PBEsol predicts that Σ3 (112)[1-10] symmetric tilt grain boundary of CsCl-structured NiAl with substitutional Cl on Al sites (1.24 solutes per nm² of boundary) (remark: not checked against measurements) has a minimum E_seg with respect to an equivalent bulk NiAl site (negative if bound) of -0.69 eV.